We ran r2SCAN on germanium-site gallium (Ga_Ge) in Be2SnGeAs4 [I-4] (sublattice concentration 1/4) and found that its lattice parameter along the a axis is 5.494 Å, its lattice parameter c is 11.12 Å, its ⟨d⟩ from the doped site to its 4 NNs is 2.453 Å and its volumetric strain based on volume per atom is -0.202 %.
We ran r2SCAN on a neutral aluminum-site vacancy (V_Al) in Mn2FeAl [F-43m] (32-atom supercell, referenced to the pure elements) and found that its formation energy E_f is 2.50 eV.